Within LDA on r2SCAN+rVV10 geometries, Nb-doped 180° (100) domain wall (Nb on the Hf site) in the polar orthorhombic Pca2_1 phase of HfO2 (unflipped tetragonal distortion, zero polar-layer shift across the wall, q = +1, defect at x = 0, y = 0, z = 0 of the nonpolar parent cell, areal density 1/(51 Å²) on the wall) (remark: not checked against measurements; uncorrected for its images' field, which can attract the wall) is found to have an absolute energy difference between the two domains of 0.003 eV.

Within rev-vdW-DF2, an ordered monolayer of the carboxylic acid C11H5F17O2 (R-COOH → RCOO* + ½ H2, R = 1H,1H,2H,2H-perfluorodecyl) on clean Ru(0001) (3.17 × 10¹⁴ molecules/cm², 2 per cell) (remark: this kind of calculation missed its lab check; such changes were mostly too negative) is found to have a ΔWF upon coating of -0.08 eV.

Within RPBE//r2SCAN+rVV10, the reaction Al* + 3 F* + 2 CH4(g) → Al vacancy + AlF(CH3)2(g) + 2 HF(g) at a top Al atom (originally bonded to 3 O and 3 F) on fluorinated α-Al2O3(0001) with 15.3 F/nm² (in-plane supercell area: 1.37 nm2) (remark: r2SCAN+rVV10 missed its lab check on which materials etch) is found to have an energy of the overall reaction per atom removed of 5.99 eV.

H3O⁺ attack on Si(SiH3)F2-SiH3 (a molecular model of silicon) in water with hydrolysis of the Si–Si bond (1 M etchant, 3 more waters treated explicitly, associative channel, distinct from the lowest-lying path found) was studied in PBE0-D3(BJ)/SMD//B3LYP-D4 (remark: this method missed its lab check; probably too high, as the hydronium must stay beside the bond), where its overall free-energy barrier ΔG‡ (25 °C, largest climb from the reactants or any earlier minimum) equals 150.9 kJ mol⁻¹.

A Ga atom (bonded to 6 O; 2.89 Å from the defect) at interstitial H (charge +1; as a hydroxyl; nearest metals Ga at 2.3 Å, Ga at 2.6 Å, Ga at 2.6 Å, Ga at 2.7 Å and Ga at 2.9 Å) in amorphous In-Ga oxide (In:Ga = 1:5) was studied in LAK on r2SCAN geometries (remark: such values missed their lab check; a learned potential made the glass), where its quadrupole interaction constant C_Q of the ⁷¹Ga nucleus equals -8.4 MHz.

An O atom (bonded to 3 Al at 1.76 to 2.08 Å; 4.8 Å from the defect's centre; 3.5 Å into the amorphous Al2O3 from the interface) at an O vacancy (charge 0; 5.4 Å into the amorphous Al2O3 from the interface) in a stack of amorphous Al2O3 on (-201) β-Ga2O3 was studied in HSE06 ΔSCF (remark: atoms' shifts narrowly missed their lab check; one small model of the interface; the glass has partly ordered), where its O 1s chemical shift relative to the same atom in the absence of the defect equals -0.07 eV.

Within HSE06 (partly with r2SCAN force constants) + T-matrix and Boltzmann transport, C-site Cu in 4H-carborundum (P6_3mc, #186) (4H phase, Cu displaced from the quasi-cubic C site on relaxation, +3 charge state, 1×10²⁰ defects per cm³, without phonon-electron scattering, isotropic average) (remark: the same calculation in r2SCAN missed its lab check on dopants that give free carriers; the defect's scattering is probably a little low; may not be converged in the phonon mesh; from a small supercell, whose images affect the defect strongly) is found to have a lattice thermal conductivity κL at 200 K of 213 W m⁻¹ K⁻¹, a lattice thermal conductivity κL at 400 K of 114 W m⁻¹ K⁻¹ and a lattice thermal conductivity κL at 600 K of 83.9 W m⁻¹ K⁻¹.

Within PBEsol (partly with r2SCAN force constants) + T-matrix, In on a lattice site in diamond cubic elemental silicon (Fd-3m, #227) (in the q = -1 charge state) (remark: not checked against measurements) is found to have a resonance frequency for phonon scattering of 2.2 THz.

Within r2SCAN+rVV10//rev-vdW-DF2, H atom transfer from adsorbed CHCC to the Al-terminated Al3Ta(110) surface, leaving CCC* (remark: the same calculation in rev-vdW-DF2 missed its lab check) is found to have an activation energy from the adsorbed reactant of 1.82 eV.

Mg on Hf's site next to interstitial H in monoclinic HfO2 (P21/c) (in its lowest form at each charge) was studied in HSE06 hybrid DFT (remark: the pair may not be bound; it may have changed its form; not checked against measurements), where its change in defect formation energy at -2% biaxial strain in the (001) plane for charge state -3, with the Fermi level at the VBM equals 318 meV.

Within PBEsol on HSE06 geometries, In-site Mn in bixbyite diindium trioxide (charge +1, spin 3/2, on the In site with 6 O at a mean 2.18 Å, about S6 symmetry, nucleus: Mn with 6 O at 1.96 Å, part of the defect and with the most spin) is found to have a Voronoi atomic spin population ρ of 2.836 electrons.

the gas-phase ion-pair formation e⁻ + ScCl2Br → ScClBr⁺ + Cl⁻ + e⁻ was studied in B2GP-PLYP-D3(BJ)//ωB97X-D3(BJ) (remark: not checked against measurements), where its thermochemical threshold Eth(0 K) equals 8.76 eV.